DFT results

According to r²SCAN, a dangling bond on a Ge atom back-bonded to three Ge atoms, with Cl added, near the interface between GeO₂ and Ge(001) (in the germanium, 1.4 Å away from interface 2) (remark: one site in one model; shallow levels aren't counted; a lower structure may be missing) has a stable charge across the gap of Ge of 0.00 e.